Simulation summary

hydroxylated α-Al2O3(0001) (15.3 bridging OH/nm²), band of the O-H stretch of hydrogen-bonded OH bonded to two Al (the 4th highest in wavenumber of 4 such; one mode per cell) at the reacting site before the step O-H* + O-MoF5* → (O)2MoF4* + HF (earlier: MoF6 binds at O-H and loses F as HF), 1.4 nm² cell | DFT (PBEsol) (remark: not checked against measurements; rough, from few k-points) | infrared intensity (per cell, summed over both in-plane directions): 740 km/mol
amorphous SiO2 surface model (OH coverage = 4.1 nm⁻²), band of the O-H stretch of hydrogen-bonded OH bonded to Si (one mode per cell) at the reacting site after the step O-H* + SiPh(OMe)3 → O-SiPh(OMe)2* + MeOH, 1.5 nm² cell | r²SCAN+rVV10 (remark: not checked against measurements; one small patch, and a learned potential made the glass; the product may have lower forms) | infrared intensity (per cell, field normal to the surface): 190 km/mol
Si(110) slab with H atoms on the remaining surface sites, band of the Si-H stretch of SiH bonded to three Si (one mode per cell) at the reacting site after the step SiH4(g) → SiH3* + H* (at two bonded surface atoms (bare Si and bare Si)), 1.3 nm² cell | DFT (PBEsol) (remark: not checked against measurements; the product may have lower forms) | infrared intensity (per cell, field normal to the surface): 5.2 km/mol
bare (0001) facet of β-phase Si3N4, band of the C-H stretch of CH2 bonded to C and N (the 2nd highest in wavenumber of 3 such; 3 modes per cell) at the reacting site after the step Hf(NEtMe)4 → Hf(NEtMe)3* + NEtMe*, 1.5 nm² cell | DFT (PBEsol) (remark: not checked against measurements; the product may have lower forms; rough, from few k-points) | infrared intensity (per cell, summed over both in-plane directions): 29 km/mol
NH2/H-terminated AlN(10-10) (one NH2 on each surface Al, one H on each surface N), band of the bend of NH bonded to Al and Si (the higher in wavenumber of 2 such; one mode per cell) at the reacting site after the step N-H* + SiMe3(NMe2) → N-SiMe3* + HNMe2, 0.9 nm² cell | DFT (PBEsol) (remark: not checked against measurements; the product may have lower forms; rough, from few k-points) | infrared intensity (per cell, summed over both in-plane directions): 2.7 km/mol
clean Si0.5Ge0.5(001)-2×1, band of the Si-Ge stretch of GeH3 bonded to Si (mixed with the motion of the slab's own bonds; one mode per cell) at the reacting site after the step GeH4(g) → GeH3* + H* (at the two atoms of one dimer (bare Si and bare Si)), 2.5 nm² cell | DFT (PBEsol) (remark: not checked against measurements; the product may have lower forms) | infrared intensity (per cell, field normal to the surface): 0.2 km/mol
hydroxylated (-111)-oriented monoclinic HfO2 surface with 2.3 × 10¹⁴ terminal and 2.3 × 10¹⁴ bridging OH per cm², band of the skeletal bend at CH bonded to two C (mixed with the skeletal bend at C bonded to two C and N; the 3rd highest in wavenumber of 3 such; one mode per cell) at the reacting site after the step OH* + aniline → NHPh* + H2O, 1.3 nm² cell | DFT (PBEsol) (remark: not checked against measurements; the product may have lower forms) | infrared intensity (per cell, field normal to the surface): 0.0 km/mol
2×1-reconstructed (100) face of germanium with each row consisting of identically oriented OH–Ge–Ge–H dimers, band of the umbrella of CH3 bonded to N (6 modes per cell) at the reacting site after the step O-H* + Hf(NMe2)4 → O-Hf(NMe2)3* + HNMe2, 1.3 nm² cell | DFT (PBEsol) (remark: not checked against measurements; the product may have lower forms) | infrared intensity (per cell, field normal to the surface): 3.3 km/mol